First-principles data

[Ga(C2H3N3)(OH)(H2O)4]²⁺ complex in water, octahedral, singlet, ligand bound by 1 ring N, protonated at ring N; ligand, in any protonation state: 1,2,3-triazole
functional: B3LYP-D4/C-PCM with no outer waters
Ga–N_ring bond distance: 2.049 Å
Ga–OH distance: 1.851 Å
shortest Ga–O(aqua) bond length: 2.054 Å
maximum Ga–O(water) bond length: 2.073 Å

[Ga(C7H3NO4)(H2O)3]+ in water, octahedral, singlet, ligand bound by 2 carboxyl O and 1 ring N; ligand, in any protonation state: dipicolinate
functional: B3LYP-D4/C-PCM with no outer waters
Ga–N_ring bond distance: 1.979 Å
bond distance between the gallium centre and the carboxyl O donor atom: 1.995 Å
shortest Ga–O(aqua) bond length: 1.986 Å
maximum Ga–O(water) bond length: 2.042 Å